First-principles data

| Crystal | Case | Functional | Remark | Result |
|---|---|---|---|---|
| amorphous mixed oxide of indium, gallium and zinc in the atomic proportions 10:1:1 | O atom (bonded to 3 In; 3.19 Å from the defect) at an O vacancy holding one H (charge -1; as H on metal; the missing O was bonded to 3 In and 1 Zn; nearest metals In at 1.7 Å, In at 2.0 Å, In at 2.3 Å, In at 3.5 Å and In at 3.9 Å) | DFT (r2SCAN) | such values missed their lab check; a learned potential made the glass; it may ionize in a larger cell; metals trap two of the electrons, and in HSE06 such forms are almost never as stable as charge +1 | ¹⁷O QCC (C_Q) -3.35 MHz; quadrupolar asymmetry parameter η$_{Q}$ 0.59 |
| amorphous InGaZnO4 of low density (5.53 g/cm³) | O atom (bonded to 2 In, 1 Ga and 1 Zn at 1.84 to 2.45 Å), defect-free, quenched sample 5 | HSE06 on r2SCAN geometries | such values missed their lab check; a learned potential made the glass | ¹⁷O QCC (C_Q) 3.63 MHz |
| amorphous mixed oxide of indium, gallium and zinc in the atomic proportions 1:1:2 | O atom (bonded to 2 In and 3 Zn; to 2 In and 2 Zn without the defect; 3.19 Å from the defect) at an O vacancy (charge 0; the missing O was bonded to 2 In and 2 Zn; nearest metals Zn at 1.7 Å, In at 2.2 Å, In at 2.6 Å, Zn at 3.0 Å and Ga at 3.1 Å) | HSE06 on r2SCAN geometries | such values missed their lab check; a learned potential made the glass | ¹⁷O QCC (C_Q) 2.04 MHz |
| amorphous mixed oxide of indium, gallium and zinc in the atomic proportions 2:1:2 | O atom (bonded to 2 In, 1 Ga and 1 Zn at 1.93 to 2.28 Å), pristine, quenched model 2 | r2SCAN with semicore states | such values missed their lab check; a learned potential made the glass; the sign means little, as η is near 1 | ¹⁷O QCC (C_Q) -2.28 MHz |